DFT results

r2SCAN gives ZrNi₂Pd (P4/mmm, no. 123) a wavelength at the reflectance minimum of 480 nm and a dip reflectance of 60 %.
HSE06 gives Sn₃PoS₈ (R3̄m, no. 166) a calculated E_g of 1.44 eV.
r2SCAN+U predicts that BaCrV₂O₈ (P3̄m1, no. 164) has a mean Ba Bader volume of 24.2 Å³, a mean Cr Bader volume of 6.6 Å³, a mean V Bader volume of 7.7 Å³ and a mean O Bader volume of 16.3 Å³.
r2SCAN+rVV10 gives TlUSe₂Cl (P2₁/m, no. 11) a Tl 6s orbital occupancy per atom of 1.9, a DOS-weighted average of E − E_VBM over occupied Tl 6s states of -4.66 eV, a Tl 6p orbital occupancy per atom of 0.8, a U 6d orbital occupancy per atom of 2.3, a U 5f orbital occupancy per atom of 2.8 and a DOS-weighted average of E − E_VBM over occupied U 5f states of -0.94 eV.
r2SCAN+rVV10 shifted to the HSE06 gap gives Sr₃TeS₂ (Immm, no. 71) a long-wavelength refractive index of 2.18, an electronic part of the relative permittivity (ε_el) of 4.76, a RI at 589 nm of 2.30, a zero-frequency electronic birefringence Δn(0) of 0.008, a Δn(589 nm) of 0.015 and a constringence of 13.
r2SCAN gives NbSi (P213) a mean Nb Bader volume of 14.7 Å³ and a mean Si Bader volume of 17.3 Å³.
r2SCAN+U predicts that Ag₂Ni₃Cl₈ (C2/m, no. 12) has a V/N of 21.4 Å^3/atom.
r2SCAN gives Rb₂Am₃O₆ (C2/m, no. 12) a mean Rb Bader volume of 26.5 Å³, a mean Am Bader volume of 18.1 Å³ and a mean O Bader volume of 16.8 Å³.
r2SCAN+rVV10 predicts that LiTlPb₂Cl₆ (R3, no. 146) has a Cl 3p orbital occupancy per atom of 5.5 and a DOS-weighted average of E − E_VBM over occupied Cl 3p states of -2.08 eV.
r2SCAN gives Ti₅TaRu₄ (P4/mmm, no. 123) a 400–700 nm absorption cross section per volume of a sphere in water in the small-particle limit of 7.7 μm²/μm³ and a 700–1350 nm absorption cross section per volume of a sphere in water in the small-particle limit of 4.0 μm²/μm³.
r2SCAN gives Y₆AsS₅ (C2/m, no. 12) a real part of the dielectric constant at a wavelength of 633 nm of -4.7 and an imaginary permittivity ε″ at 633 nm of 1.4.
r2SCAN+rVV10 gives K₃PrAc₂Se₆ (C2/m, no. 12) an average electron effective mass of 0.57 m_e.